compound; space group; case; method; remark; result
In1 Ni2 Y1; R3̄m, rhombohedral; -; r2SCAN; -; "density of states N(E) averaged over approximately E_F ± 0.2 eV 0.616 states/eV per atom; mean Fermi speed 4.958 10⁵ m/s"
Ir1 Y5 Zn4; P4/mmm, tetragonal; (110) face, slab thickness = 9.9 Å; HSE06; -; density of states N(E) averaged over approximately E_F ± 0.2 eV 0.624 states/eV per atom
Ag1 Au4 Pt1; Cmc2₁, orthorhombic; (110) face, slab thickness = 8.4 Å; HISS; doubtful; density of states N(E) averaged over approximately E_F ± 0.2 eV 0.331 states/eV per atom
MoSi2-type Ti₂Pd; I4/mmm, tetragonal; -; HSE06; -; "density of states N(E) averaged over approximately E_F ± 0.2 eV 0.456 states/eV per atom; mean Fermi speed 5.683 10⁵ m/s"
Ir1 Ni5; Amm2, orthorhombic; (010) face, slab thickness = 3.8 Å; HSE06; -; "density of states N(E) averaged over approximately E_F ± 0.2 eV 0.237 states/eV per atom; electron spin polarization in an energy window around E_F -2.44 %; max. atomic spin moment m_s 1.317 μ_B"
In2 La1 Ni9; P4/mbm, tetragonal; (100) face, slab thickness = 4.1 Å; AM05; -; "density of states N(E) averaged over approximately E_F ± 0.2 eV 1.356 states/eV per atom; electron spin polarization in an energy window around E_F -36.80 %; max. atomic spin moment m_s 0.325 μ_B"
Ge1 Si1 Ti1; Fdd2, orthorhombic; (010) face, slab thickness = 6.5 Å; WC; -; density of states N(E) averaged over approximately E_F ± 0.2 eV 1.023 states/eV per atom
Ga1 Mg1 Ru1; I4mm, tetragonal; (110) face, slab thickness = 13.5 Å; HSE06; -; density of states N(E) averaged over approximately E_F ± 0.2 eV 0.333 states/eV per atom
Cu2 Ni1; P3̄m1, trigonal; (101̄0) face, slab thickness = 10.8 Å; r²SCAN+rVV10; -; density of states N(E) averaged over approximately E_F ± 0.2 eV 0.652 states/eV per atom
Ge1 La1; Cmcm, orthorhombic; (100) face, slab thickness = 11.3 Å; PBEsol; -; density of states N(E) averaged over approximately E_F ± 0.2 eV 0.865 states/eV per atom
Pt1 Ta1; P4/mmm, tetragonal; (110) face, slab thickness = 5.9 Å; PBEsol; -; density of states N(E) averaged over approximately E_F ± 0.2 eV 0.776 states/eV per atom
Sr4Sn2Bi5; P2/m; (100) surface, 16.0 Å film; LDA; doubtful; density of states N(E) averaged over approximately E_F ± 0.2 eV 0.620 states/eV per atom
Se6 Ti1 V2; C2/m, monoclinic; -; rVV10; -; "density of states N(E) averaged over approximately E_F ± 0.2 eV 0.401 states/eV per atom; electron spin polarization in an energy window around E_F 33.94 %; G_Hill 16.63 GPa; aggregate Young's modulus Y (VRH) 43.20 GPa; max. atomic spin moment m_s 1.053 μ_B; Poisson's ratio from the Hill-averaged bulk and shear moduli 0.299"
C3 Si2 Ta1; I4̄m2, tetragonal; -; PBEsol; -; "density of states N(E) averaged over approximately E_F ± 0.2 eV 0.358 states/eV per atom; G_Hill 80.59 GPa; aggregate Young's modulus Y (VRH) 214.6 GPa; elastic modulus C11 395.3 GPa; elastic modulus C12 78.40 GPa; elastic modulus C13 160.5 GPa"
Au4 Ce1 Zn2; I4/mmm, tetragonal; -; r²SCAN+SOC; -; "density of states N(E) averaged over approximately E_F ± 0.2 eV 0.564 states/eV per atom; max. atomic spin moment m_s 0.866 μ_B; max. abs. orbital moment on a single atom 0.200 μ_B"
Al1 Mg1 Rh2; P4/mmm, tetragonal; (110) face, slab thickness = 8.5 Å; WC; -; density of states N(E) averaged over approximately E_F ± 0.2 eV 0.541 states/eV per atom
HfTi3C2N2; R3m; (11-20) surface, 7.7 Å film; optB86b-vdW; -; density of states N(E) averaged over approximately E_F ± 0.2 eV 0.355 states/eV per atom
YbZnPb; -; (10-10) film, about 8 Å thick, with Li for the outermost Zn; HSE06; doubtful; density of states N(E) averaged over approximately E_F ± 0.2 eV 0.561 states/eV per atom
Co1 Hf1 Mo1 Ti1; F4̄3m, cubic; (110) face, slab thickness = 4.4 Å; PBEsol; -; density of states N(E) averaged over approximately E_F ± 0.2 eV 1.178 states/eV per atom
Ta2Si; I4/mcm; (100) surface, 15.3 Å film; r²SCAN+SOC; -; density of states N(E) averaged over approximately E_F ± 0.2 eV 0.633 states/eV per atom
Y8Al; I4/mmm; (110) surface, 22.1 Å film; PBEsol; -; density of states N(E) averaged over approximately E_F ± 0.2 eV 1.657 states/eV per atom
Co1 Y2 Zn1; P4/mmm, tetragonal; -; OFR2; -; "density of states N(E) averaged over approximately E_F ± 0.2 eV 0.676 states/eV per atom; mean Fermi speed 4.235 10⁵ m/s; electron spin polarization in an energy window around E_F -2.44 %; max. atomic spin moment m_s 1.075 μ_B"
Mg4 Pt5 Ti1; P4/mmm, tetragonal; (110) face, slab thickness = 6.2 Å; PBEsol; -; density of states N(E) averaged over approximately E_F ± 0.2 eV 0.543 states/eV per atom
Ta2 Ti1 W4; C2/m, monoclinic; -; optPBE-vdW; -; density of states N(E) averaged over approximately E_F ± 0.2 eV 0.797 states/eV per atom